First-principles data

* wurtzite aluminum nitride, Be replacing Al, under the most favourable growth conditions for the dopant, Δμ_Be = -1.33 eV and Δμ_Al = -2.23 eV relative to the elemental phases: r2SCAN with HSE06 band edges (remark: not checked against measurements) formation energy E_f of the defect with charge -1 for a Fermi level at the top of the valence band 3.70 eV, formation energy with the Fermi level at midgap 0.90 eV
* ZnTe (F-43m), Sb on Zn's site, in the growth that favours it most, with chemical potentials relative to the elements of 0 eV for Sb and -0.85 eV for Zn: r2SCAN+rVV10 with HSE06 band edges (remark: a lower state may be missing; not checked against measurements) formation energy E_f of the defect with charge -3 for a Fermi level at the top of the valence band 8.34 eV
* alpha-silicon nitride, Rh replacing Si, 6c site, 4 N neighbors, mean distance 1.74 Å, chemical potentials giving the lowest formation energy: Δμ(Rh) = -0.37 eV, Δμ(Si) = -1.6 eV (elemental references): r2SCAN with HSE06 band edges (remark: not checked against measurements) formation energy E_f of the defect with charge +1 for a Fermi level at the top of the valence band 3.84 eV, formation energy E_f of the defect with charge 0 for a Fermi level at the top of the valence band 5.66 eV, formation energy E_f of the defect with charge -1 for a Fermi level at the top of the valence band 8.55 eV, formation energy E_f of the defect with charge -2 for a Fermi level at the top of the valence band 12.67 eV, formation energy with the Fermi level at midgap 5.48 eV
* 3R-MoS2 (R3m), interstitial Al, in the growth that favours it most, with chemical potentials relative to the elements of -1.21 eV for Al: r2SCAN+rVV10 with HSE06 band edges (remark: a lower state may be missing; an unsure finite-size correction; not checked against measurements) formation energy E_f of the defect with charge +3 for a Fermi level at the top of the valence band 1.04 eV
* ZnInGaO4 (indium gallium zinc oxide) (R3m), Y replacing Zn, under the most favourable growth conditions for the dopant, Δμ_Y = -5.2 eV and Δμ_Zn = -0.21 eV relative to the elemental phases: r2SCAN with HSE06 band edges (remark: not checked against measurements) formation energy E_f of the defect with charge +1 for a Fermi level at the top of the valence band -2.02 eV, formation energy with the Fermi level at midgap -0.50 eV
* w-indium nitride, Cu replacing In, for atomic reservoirs at Δμ(Cu) = -0.23 eV and Δμ(In) = 0 eV, zero being the pure element: r2SCAN with HSE06 band edges (remark: an unsure finite-size correction; not checked against measurements) formation energy E_f of the defect with charge +2 for a Fermi level at the top of the valence band 2.70 eV, formation energy E_f of the defect with charge +1 for a Fermi level at the top of the valence band 3.04 eV, formation energy E_f of the defect with charge 0 for a Fermi level at the top of the valence band 3.66 eV, formation energy E_f of the defect with charge -1 for a Fermi level at the top of the valence band 4.83 eV, formation energy with the Fermi level at midgap 3.38 eV
* fluorite calcium fluoride, vanadium replacing Ca, μi = μi(pure element) for every species: HSE06 (remark: a hybrid suits this metal reservoir poorly; not checked against measurements) formation energy E_f of the defect with charge -1 for a Fermi level at the top of the valence band 11.95 eV
* α-GeTe (R3m), interstitial C, in the growth that favours it most, with chemical potentials relative to the elements of 0 eV for C: r2SCAN+rVV10 with HSE06 band edges (remark: a lower state may be missing; not checked against measurements) formation energy E_f of the defect with charge -2 for a Fermi level at the top of the valence band 3.57 eV, formation energy with the Fermi level at midgap 2.85 eV
* c-boron nitride, C replacing N, under the most favourable growth conditions for the dopant, Δμ_C = 0 eV and Δμ_N = -2.47 eV relative to the elemental phases: r2SCAN with HSE06 band edges (remark: not checked against measurements) formation energy E_f of the defect with charge -1 for a Fermi level at the top of the valence band 3.64 eV, formation energy with the Fermi level at midgap 0.74 eV
* 2H-WSe2 (P63/mmc), Zn on W's site, in the growth that favours it most, with chemical potentials relative to the elements of -1.66 eV for Zn and -1.83 eV for W: r2SCAN+rVV10 with HSE06 band edges (remark: a lower state may be missing; an unsure finite-size correction; not checked against measurements) formation energy E_f of the defect with charge -4 for a Fermi level at the top of the valence band 8.90 eV
* tetragonal zirconia, interstitial Ni, best-case growth conditions for incorporation, μ_Ni = 0 eV with the elemental standard state as zero: r2SCAN with HSE06 band edges (remark: a lower state may be missing; not checked against measurements) formation energy E_f of the defect with charge +3 for a Fermi level at the top of the valence band -5.32 eV, formation energy E_f of the defect with charge +2 for a Fermi level at the top of the valence band -3.64 eV, formation energy E_f of the defect with charge +1 for a Fermi level at the top of the valence band -0.17 eV, formation energy E_f of the defect with charge 0 for a Fermi level at the top of the valence band 4.12 eV, formation energy with the Fermi level at midgap 2.07 eV
* HfZrO4 (HZO) (Cmmm), Si replacing O, Wyckoff 4g, CN = 1 (Hf) + 2 (Zr), ⟨d⟩ = 2.10 Å, best-case growth for incorporation, μ − μ(element) = -0.02 eV for Si and -4.64 eV for O: r2SCAN with HSE06 band edges (remark: an unsure finite-size correction; the host itself is unstable; the chemical potentials are unsure; not checked against measurements) formation energy E_f of the defect with charge +6 for a Fermi level at the top of the valence band -16.58 eV, formation energy with the Fermi level at midgap -0.69 eV
* wurtzite gallium nitride (P63mc), Na replacing Ga, under the most favourable growth conditions for the dopant, Δμ_Na = -0.15 eV and Δμ_Ga = -0.27 eV relative to the elemental phases: r2SCAN with HSE06 band edges + a polaron self-interaction correction (remark: not checked against measurements) formation energy E_f of the defect with charge -1 for a Fermi level at the top of the valence band 6.03 eV
* rutile GeO2 (P42/mnm), Br on O's site, in the growth that favours it most, with chemical potentials relative to the elements of -1.08 eV for Br and -2.73 eV for O: r2SCAN with HSE06 band edges (remark: not converged with the cell's size; not checked against measurements) formation energy E_f of the defect with charge +1 for a Fermi level at the top of the valence band 3.13 eV, formation energy with the Fermi level at midgap 5.01 eV
* alpha-Ga2O3 (R-3c), interstitial Li, with chemical potentials relative to the elements of 0 eV for Li: r2SCAN with HSE06 band edges + a hydrogenic model with r2SCAN's band mass (remark: a lower state may be missing; not checked against measurements) formation energy E_f of the defect with charge 0 for a Fermi level at the top of the valence band 0.43 eV
* ScAl7N8 (Cm), interstitial Cr, an ordered alloy, in the growth that favours it most, with chemical potentials relative to the elements of 0 eV for Cr: r2SCAN with HSE06 band edges (remark: a lower state may be missing; an unsure finite-size correction; not checked against measurements) formation energy E_f of the defect with charge +4 for a Fermi level at the top of the valence band -3.10 eV, formation energy E_f of the defect with charge +3 for a Fermi level at the top of the valence band -3.01 eV, formation energy E_f of the defect with charge +2 for a Fermi level at the top of the valence band -0.52 eV, formation energy with the Fermi level at midgap 4.82 eV
* 4H-silicon carbide (P63mc), interstitial Au, μi = μi(pure element) for every species: HSE06 (remark: a lower state may be missing; the guest may have taken a host atom's site; not checked against measurements) formation energy E_f of the defect with charge +2 for a Fermi level at the top of the valence band 7.73 eV
* zinc-blende InSb (F-43m), interstitial H, in the growth that favours it most, with chemical potentials relative to the elements of -0.71 eV for H: r2SCAN+rVV10 with HSE06 band edges (remark: an unsure finite-size correction; not checked against measurements) formation energy E_f of the defect with charge +1 for a Fermi level at the top of the valence band 1.40 eV, formation energy E_f of the defect with charge -1 for a Fermi level at the top of the valence band 2.60 eV, formation energy with the Fermi level at midgap 1.58 eV
* rutile SnO2 (P42/mnm), Si on O's site, in the growth that favours it most, with chemical potentials relative to the elements of -3.45 eV for Si and -2.81 eV for O: r2SCAN with HSE06 band edges (remark: an unsure finite-size correction; not checked against measurements) formation energy E_f of the defect with charge +6 for a Fermi level at the top of the valence band -7.50 eV, formation energy E_f of the defect with charge +5 for a Fermi level at the top of the valence band -5.85 eV, formation energy E_f of the defect with charge +4 for a Fermi level at the top of the valence band -4.66 eV, formation energy with the Fermi level at midgap 1.04 eV
* zinc-blende ZnSe, interstitial N, best-case growth conditions for incorporation, μ_N = -1.03 eV with the elemental standard state as zero: r2SCAN with HSE06 band edges (remark: a lower state may be missing; an unsure finite-size correction; not checked against measurements) formation energy E_f of the defect with charge -3 for a Fermi level at the top of the valence band 12.26 eV
* cubic boron arsenide (F-43m), interstitial P, μi = μi(pure element) for every species: HSE06 (remark: a lower state may be missing; not checked against measurements) formation energy E_f of the defect with charge +1 for a Fermi level at the top of the valence band 6.21 eV, formation energy E_f of the defect with charge 0 for a Fermi level at the top of the valence band 6.90 eV
* FeSi-type RuSi (P213), interstitial Mo, in the growth that favours it most, with chemical potentials relative to the elements of -0.06 eV for Mo: r2SCAN with HSE06 band edges (remark: an unsure finite-size correction; a lower state may be missing; the defect may not keep this charge in a larger cell; not checked against measurements) formation energy E_f of the defect with charge +4 for a Fermi level at the top of the valence band 6.33 eV
* hafnon (hafnium silicate), interstitial Ru, μi = μi(pure element) for every species: HSE06 (remark: a lower state may be missing; a hybrid suits this metal reservoir poorly; not checked against measurements) formation energy E_f of the defect with charge 0 for a Fermi level at the top of the valence band 6.40 eV, formation energy E_f of the defect with charge -2 for a Fermi level at the top of the valence band 16.86 eV, formation energy E_f of the defect with charge -4 for a Fermi level at the top of the valence band 30.28 eV
* zinc-blende indium arsenide (F-43m), Sr replacing In, under the most favourable growth conditions for the dopant, Δμ_Sr = -2.61 eV and Δμ_In = -0.61 eV relative to the elemental phases: r2SCAN+rVV10 with HSE06 band edges (remark: not checked against measurements) formation energy E_f of the defect with charge 0 for a Fermi level at the top of the valence band 2.34 eV, formation energy E_f of the defect with charge -1 for a Fermi level at the top of the valence band 2.63 eV, formation energy with the Fermi level at midgap 2.34 eV